compound & symmetry & method & share of polar phonons in the pure crystal's scattering of electrons at 300 K [%] & ratio of the best axis's peak power factor with electrons at 300 K by AMSET to the worst axis's at that doping & peak power factor with electrons at 300 K by AMSET along the best axis [μW/(cm K²)] & conductivity with 10¹⁹ electrons per cm³ at 300 K by AMSET [S/cm] & mobility with 10¹⁹ electrons per cm³ at 300 K by AMSET [cm²/(V s)] \\
\hline
chalcopyrite zinc silicon arsenide & - & AMSET without the carriers' screening of phonons (r2SCAN's bands fitted to HSE06's, with spin-orbit coupling) & 90 & 1.2 & 39.6 & 319 & 199 \\
arsenopyrite-type RuSbTe & - & AMSET without the carriers' screening of phonons (r2SCAN's bands fitted to HSE06's, with spin-orbit coupling) & 73 & 1.9 & 29.3 & 18 & 11 \\
Ag2ZnSiTe4 & I-42m & AMSET without the carriers' screening of phonons (r2SCAN's bands fitted to HSE06's, with spin-orbit coupling) & 95 & 1.3 & 9.2 & 506 & 316 \\
Zn2TeS & Cm & AMSET without the carriers' screening of phonons (r2SCAN's bands fitted to HSE06's, with spin-orbit coupling) & 97 & 1.0 & 3.1 & 283 & 177 \\
AgMg2InTe4 & I-42m & AMSET without the carriers' screening of phonons (r2SCAN's bands fitted to HSE06's, with spin-orbit coupling) & 96 & 1.2 & 3.4 & 267 & 166 \\
Ga4TeSe3 & P63mc & AMSET without the carriers' screening of phonons (r2SCAN's bands fitted to HSE06's, with spin-orbit coupling) & 94 & 1.9 & 8.4 & 381 & 238 \\
Sb2TeSe2 & R-3m & AMSET without the carriers' screening of phonons (r2SCAN's bands fitted to HSE06's, with spin-orbit coupling) & 97 & 2.0 & 19.0 & 578 & 361 \\
PbSc2Te4 & C2/m & AMSET without the carriers' screening of phonons (r2SCAN's bands fitted to HSE06's, with spin-orbit coupling) & 98 & 2.2 & 15.4 & 103 & 65 \\
Cd4ZnTe5 & R3m & AMSET without the carriers' screening of phonons (r2SCAN's bands fitted to HSE06's, with spin-orbit coupling) & 97 & 1.2 & 3.5 & 435 & 272 \\
Cu2CdGeSe3S & Cm & AMSET without the carriers' screening of phonons (r2SCAN's bands fitted to HSE06's, with spin-orbit coupling) & 96 & 1.1 & 6.6 & 694 & 433 \\
half-Heusler ScNiBi & - & AMSET without the carriers' screening of phonons (r2SCAN's bands fitted to HSE06's, with spin-orbit coupling) & 96 & 1.0 & 69.7 & 197 & 120 \\
Cd2ZnSe3 & Imm2 & AMSET without the carriers' screening of phonons (r2SCAN's bands fitted to HSE06's, with spin-orbit coupling) & 97 & 1.0 & 2.8 & 361 & 226 \\
In4Sb2Se9 & P-3c1 & AMSET without the carriers' screening of phonons (r2SCAN's bands fitted to HSE06's, with spin-orbit coupling) & 99 & 1.2 & 3.4 & 323 & 201 \\
chalcopyrite magnesium germanium arsenide & - & AMSET without the carriers' screening of phonons (r2SCAN's bands fitted to HSE06's, with spin-orbit coupling) & 93 & 1.2 & 8.3 & 861 & 537 \\
arsenopyrite-type FeAsTe & - & AMSET without the carriers' screening of phonons (r2SCAN's bands fitted to HSE06's, with spin-orbit coupling) & 81 & 4.9 & 101.4 & 51 & 32 \\
GeSe2 (germanium diselenide) & I-42d & AMSET without the carriers' screening of phonons (r2SCAN's bands fitted to HSE06's, with spin-orbit coupling) & 99 & 1.7 & 8.2 & 32 & 20 \\
Ga2GeTe & I-42d & AMSET without the carriers' screening of phonons (r2SCAN's bands fitted to HSE06's, with spin-orbit coupling) & 89 & 1.2 & 9.4 & 2020 & 1261 \\
HgCd4Se5 & R3m & AMSET without the carriers' screening of phonons (r2SCAN's bands fitted to HSE06's, with spin-orbit coupling) & 97 & 1.1 & 2.8 & 496 & 309 \\
Cu2GaAlSe4 & I-4 & AMSET without the carriers' screening of phonons (r2SCAN's bands fitted to HSE06's, with spin-orbit coupling) & 95 & 1.0 & 5.0 & 468 & 292 \\
ScAlCO & P63mc & AMSET without the carriers' screening of phonons (r2SCAN's bands fitted to HSE06's, with spin-orbit coupling) & 85 & 4.4 & 22.8 & 123 & 76 \\
NaSb3O4Cl2 & Amm2 & AMSET without the carriers' screening of phonons (r2SCAN's bands fitted to HSE06's, with spin-orbit coupling) & 93 & 13.9 & 2.1 & 23 & 15 \\
rhombohedral C60 polymer (C) & R-3m & AMSET without the carriers' screening of phonons (r2SCAN's bands fitted to HSE06's, with spin-orbit coupling) & 22 & 3.4 & 16.8 & 17 & 11 \\
monoclinic Cu2GeS3 & Cc & AMSET without the carriers' screening of phonons (r2SCAN's bands fitted to HSE06's, with spin-orbit coupling) & 88 & 1.4 & 8.7 & 451 & 282 \\
CaB2C6 & Fmm2 & AMSET without the carriers' screening of phonons (r2SCAN's bands fitted to HSE06's, with spin-orbit coupling) & 94 & 4.4 & 17.1 & 239 & 149 \\